Computed values

Calculations on the oxygen vacancy near the interface between nitrided SiO$_{2}$ and the polar faces of 4H-SiC (in a-SiO$_{2}$ at a distance of 4.6 Å from interface 1, where the 4H-SiC (0001) Si face meets nitrided SiO$_{2}$, position coordinated to 2 Si) with DFT (r2SCAN) (remark: one site in one model; one charge is only metastable; the same calculation in HSE06 missed its lab check) yield a (+2/0) charge transition level above the VBM of 4H-SiC of -0.41 eV, a (+1/0) charge transition level above the VBM of 4H-SiC of -0.82 eV and a (0/-1) charge transition level above the VBM of 4H-SiC of 3.56 eV.